Computed values

r²SCAN gives a N-on-O substitution in Rb2Sn2O3 (R-3m) a room-temperature linewidth of the acceptor emission band of 0.36 eV and a Huang-Rhys factor of the defect of 6.3. r²SCAN+rVV10 gives As on Se's site in Cs3TaSe4 (Pnma) a room-temperature linewidth of the acceptor emission band of 0.35 eV and a Huang-Rhys factor of the defect of 18.3. r²SCAN predicts that a P-on-S substitution in InAlS3 (C2/m) has a room-temperature linewidth of the acceptor emission band of 0.50 eV and a Huang-Rhys factor of the defect of 36.7. r²SCAN predicts that a Si-on-vanadium substitution in AlRh3V4O16 (C2/m) has a room-temperature linewidth of the acceptor emission band of 0.20 eV.